rev-vdW-DF2 run on Sc in place of one Si atom 0.5 Å below the Si/Ti-terminated C54-TiSi2(131) surface, axes a < b < c, Sc relaxes off the site (remark: this method missed its lab check on pure metals; a host atom moved far off its site) finished: substitution energy (Sc taken from solid Sc, Si returned to solid Si) = -0.35 eV, segregation energy (from the like site 4.6 Å deep, negative if this site is favored) = -1.32 eV